Ho<sub>3</sub>OsO<sub>7</sub>(011) slab (C222<sub>1</sub>) by r²SCAN => γ<sub>surf</sub> 1.12 J/m²
Ir<sub>2</sub>ZrSi(131) slab (Cmcm) by r²SCAN => γ<sub>surf</sub> 2.14 J/m²
Ni<sub>2</sub>MnIn(111) slab (Fm-3m) by r²SCAN => γ<sub>surf</sub> 1.74 J/m²
Hf<sub>2</sub>ZrN<sub>2</sub>(01-15) slab (R-3m) by r²SCAN => γ<sub>surf</sub> 1.71 J/m²
CaZnF<sub>4</sub>(112) slab (I4<sub>1</sub>/a) by r²SCAN+rVV10 => γ<sub>surf</sub> 0.73 J/m²
γ-In<sub>2</sub>Se<sub>3</sub>(10-11) slab by r²SCAN => γ<sub>surf</sub> 0.35 J/m²
SrNiIn4 (Cmcm), (100) surface, no spin by r²SCAN => γ<sub>surf</sub> 0.81 J/m²
ZrTi<sub>3</sub>N<sub>4</sub>(201) slab (Cmmm) by r²SCAN => γ<sub>surf</sub> 1.45 J/m²